Relaxed structures from a DFT study of an O vacancy near the interface of SiO2 on Si(001) (model 2)

They can include metastable forms and reference structures, such as a clean host or a free molecule. Learned potentials proposed many of the starting structures, and made any amorphous part.

A reaction's end (ClH7O83Si167), relaxed in HSE06:
258
Lattice="12.1738 0 0 0 12.1738 0 0.0833 -0.0539 29.9199" pbc="T T T"
H 12.092 8.168 0.071
Si 9.039 6.949 0.224
Si 7.022 10.75 0.558
Si 4.103 5.26 0.679
O 7.828 7.929 0.693
Si 0.925 0.411 0.834
O 8.591 5.573 0.943
Si 10.042 3.016 1.11
O 3.882 6.807 1.086
Si 11.134 7.756 1.109
H 3.515 1.238 1.166
Si 4.904 1.762 1.243
Si 12.176 4.107 1.238
O 2.036 11.436 1.172
Si 10.903 11.646 1.285
O 2.976 9.108 1.906
Si 7.302 8.849 1.962
Si 6.141 0.056 2.23
Si 1.117 2.345 2.305
Si 8.723 4.6 2.252
Si 4.732 3.768 2.379
Si 3.534 7.661 2.431
Si 9.909 1.156 2.496
Si 12.033 6.077 2.482
Si 10.981 9.656 2.485
Si 2.504 10.57 2.475
Si 5.576 8.018 3.527
Si 6.726 4.285 3.551
Si 9.017 9.202 3.637
Si 4.345 11.506 3.629
Si 7.917 0.673 3.651
Si 2.944 3.017 3.681
Si 1.781 6.688 3.711
Si 10.256 5.473 3.837
Si 0.623 10.23 3.842
Si 11.632 1.828 3.882
Si 6.117 6.141 4.91
Si 3.664 1.178 4.979
Si 7.292 2.491 5.002
Si 4.926 9.728 5.033
Si 8.476 11.008 5.031
Si 2.377 4.849 5.053
Si 9.622 7.365 5.057
Si 0.03 12.12 5.131
Si 10.955 3.67 5.166
Si 1.209 8.438 5.178
Si 4.274 5.492 6.311
Si 1.874 0.582 6.414
Si 5.468 1.845 6.358
Si 9.094 3.052 6.433
Si 7.841 6.722 6.418
Si 11.485 7.902 6.439
Si 3.088 9.107 6.41
Si 6.688 10.377 6.418
Si 10.32 11.558 6.409
Si 0.602 4.289 6.487
Si 6.074 0.029 7.746
Si 4.864 3.675 7.722
Si 3.663 7.282 7.748
Si 9.724 1.214 7.763
Si 1.234 2.418 7.768
Si 8.481 4.89 7.774
Si 12.125 6.105 7.82
Si 7.264 8.55 7.781
Si 10.921 9.745 7.781
Si 2.457 10.938 7.765
Si 7.906 0.606 9.106
Si 11.57 1.806 9.115
Si 3.045 3.06 9.117
Si 6.667 4.268 9.134
Si 1.814 6.733 9.121
Si 5.445 7.928 9.134
Si 9.097 9.146 9.131
Si 0.601 10.352 9.11
Si 4.255 11.595 9.112
Si 10.302 5.479 9.157
Si 12.184 -0.013 10.496
Si 3.644 1.228 10.49
Si 7.278 2.407 10.464
Si 10.933 3.623 10.469
Si 2.418 4.896 10.459
Si 6.072 6.115 10.489
Si 9.704 7.335 10.486
Si 1.198 8.553 10.501
Si 4.823 9.773 10.466
Si 8.52 10.981 10.489
Si 9.108 2.978 11.813
Si 0.583 4.282 11.801
Si 4.238 5.504 11.829
Si 11.518 7.955 11.847
Si 6.652 10.4 11.781
Si 1.833 0.596 11.872
Si 5.469 1.81 11.852
Si 7.894 6.744 11.851
Si 3.01 9.201 11.861
Si 10.365 11.552 11.869
Si 1.234 2.473 13.146
Si 8.495 4.834 13.094
Si 12.084 6.097 13.147
Si 7.272 8.638 13.15
Si 9.741 1.185 13.233
Si 4.893 3.671 13.164
Si 3.614 7.35 13.157
Si 6.026 12.138 13.228
Si 10.956 9.75 13.293
Si 2.412 10.971 13.33
Si 1.729 6.769 14.435
Si 7.872 0.529 14.55
Si 11.611 1.896 14.521
Si 3.082 3.043 14.49
Si 6.725 4.285 14.513
Si 10.242 5.451 14.494
Si 5.463 7.982 14.475
Si 9.039 9.251 14.59
Si 0.578 10.373 14.736
Si 4.267 11.516 14.714
Si 2.541 4.986 15.677
Si 9.261 7.225 15.714
Si 7.43 2.445 15.789
Si 6.29 6.229 15.776
Si 3.699 1.283 15.948
Si 11.013 3.71 15.926
Si 12.161 0.156 15.987
Si 1.098 8.418 16.022
Si 4.816 9.583 16.088
Si 8.46 11.011 16.121
O 7.791 6.736 16.376
H 11.715 6 16.686
Si 4.195 6.036 17.016
Si 11.273 7.393 16.95
Si 0.839 4.28 17.114
Si 10.105 0.277 17.2
Si 5.625 2.015 17.163
Si 9.345 2.591 17.173
Si 1.884 0.666 17.326
Si 3.181 8.23 17.298
Si 6.696 10.01 17.502
O 5.499 3.449 17.929
H 2.28 11.586 18.02
O 6.021 0.934 18.302
Si 1.69 2.671 18.532
O 9.026 3.278 18.645
Si 4.346 4.345 18.637
O 11.01 7.534 18.553
Cl 0.993 5.628 18.754
O 10.4 10.028 18.831
O 3.151 3.286 18.937
O 3.026 8.528 18.908
Si 6.009 11.657 18.998
Si 10.631 11.566 19.283
O 6.287 7.089 19.445
Si 7.134 8.494 19.378
Si 10.269 8.577 19.515
O 4.535 11.419 19.629
O 8.711 8.191 19.658
O 12.16 11.788 19.809
O 0.77 2.708 19.865
O 4.887 4.907 20.051
O 7.078 11.659 20.214
Si 8.989 3.106 20.255
Si 2.995 8.313 20.515
H 6.624 9.258 20.538
O 8.096 1.829 20.646
Si 5.422 6.325 20.606
O 9.679 11.897 20.554
O 10.49 2.839 20.765
O 2.367 0.021 20.867
O 11.071 8.656 20.902
Si 8.227 0.268 21.019
O 8.342 4.38 21.02
O 4.133 7.244 20.979
O 1.51 7.899 20.999
Si 3.696 11.269 20.996
Si 12.031 2.695 21.184
O 3.313 9.724 21.215
Si 0.784 12.101 21.194
Si 0.063 7.896 21.722
O 11.736 6.368 21.808
O 0.185 1.267 21.871
O 6.38 5.939 21.862
O 0.618 10.912 22.244
O 4.604 11.7 22.25
O 0.169 3.847 22.252
Si 7.383 4.73 22.291
H 8.075 0.049 22.457
O 6.586 3.385 22.733
Si 12.024 5.264 22.934
O 0.093 8.608 23.185
Si 12.214 10.187 23.549
O 8.249 5.182 23.588
O 1.147 5.764 23.734
Si 4.619 0 23.787
O 4.969 1.566 23.768
O 10.712 10.739 23.803
O 10.815 5.253 23.988
Si 6.116 2.637 24.089
O 3.161 11.9 24.427
Si 9.432 4.772 24.62
O 5.728 11.403 24.654
O 7.337 1.859 24.829
O 9.561 3.163 24.765
O 0.977 10.491 24.837
O 8.213 10.618 24.802
O 5.582 6.363 24.949
O 3.225 5.206 25.036
O 6.317 8.88 24.972
Si 9.731 11.086 25.04
O 5.489 3.751 25.062
O 9.657 0.526 25.239
Si 1.643 5.395 25.209
Si 6.732 10.385 25.375
Si 8.832 1.904 25.458
Si 4.739 5.095 25.494
Si 2.382 10.973 25.487
O 0.965 3.977 25.643
Si 6.033 7.596 25.888
O 3.296 9.706 25.899
O 9.204 5.463 26.073
O 1.269 6.618 26.208
O 10.319 10.179 26.238
O 2.896 2.441 26.584
O 7.364 7.226 26.722
Si 1.368 2.909 26.798
O 0.437 1.561 26.853
O 4.846 7.905 26.937
O 2.123 11.757 26.872
O 8.754 2.206 27.04
O 6.668 10.536 27.004
O 4.745 5.149 27.109
H 3.612 2.65 27.189
Si 8.272 6.016 27.278
Si 3.723 8.993 27.296
O 12.017 8.505 27.514
Si 1.085 7.43 27.598
Si 11.126 9.875 27.59
Si 0.894 0.228 27.686
O 7.306 4.803 27.77
O 2.421 8.288 27.938
O 12.002 11.207 27.874
O 5.424 2.912 28.1
O 1.148 3.693 28.177
Si 5.77 4.502 28.157
O 5.484 0.285 28.292
O 4.415 10.043 28.33
Si 5.824 10.862 28.376
O 9.285 0.156 28.533
O 9.126 6.592 28.535
Si 8.861 1.716 28.558
O 0.905 6.282 28.742
O 10.001 9.792 28.777
Si 5.846 1.667 29.06
O 1.271 0.728 29.183
O 7.439 1.802 29.312
Si 1.296 4.798 29.321
O 9.845 2.659 29.423
O 5.472 5.127 29.607
Si 9.391 11.093 29.608
O 2.859 4.747 29.793
